{"formula": "Hf₂N₂Se", "sg": "#194", "xc": "GLLB-SC", "theoretical band gap [eV]": 1.67}
{"formula": "AlAsSiS", "sg": "#156", "case": "-0.5% biaxial strain in the (0001) plane", "xc": "HSE06+D3", "theoretical band gap [eV]": 1.95}